DFT results

Q: What does r2SCAN give for B at the Si position in β-Si$_{3}$N$_{4}$ (charge state 0, Cs symmetry)?
A: The average B–N bond length (3 bonds of the defect B, 84-site supercell, single k-point) is 1.584 angstrom and the net integrated spin magnetization is 1 Bohr magnetons.